Compound & Symmetry & System & Functional & Remark & Calculated energy band gap [eV] & lab value \\
\hline
Ca4Sr2Te3Se3 & C2/m, No. 12 & - & AM05 & - & 1.70 & - \\
PtPdCd2Ca & Cmcm, No. 63 & - & r2SCAN+rVV10 & - & 0.00 & - \\
Mg2Zn3CdS2Se4 & P1 & -3% biaxial strain in the (100) plane & PBEsol+U & - & 1.82 & - \\
312 MAX phase Ti3C2Ge & - & -1.6% biaxial strain in the (0001) plane & HISS+SOC & - & 0.00 & unstrained Ti3C2Ge (MAX phase, P63/mmc): band gap 0 eV (a metal, no gap) \\
Al2NiFe & P4/mmm, No. 123 & on the lattice of FePdAl2 & HSE06 & - & 0.00 & - \\
Co6Ti2ZrSc3 & Cmmm, No. 65 & - & optB88-vdW & - & 0.00 & - \\
MgAlNS & P4/mmm & - & LDA & - & 0.37 & - \\
FeO2 & P42nm & +1.6% uniaxial strain along [100] & r2SCAN & doubtful: so small a gap may close between the k-points & 0.02 & - \\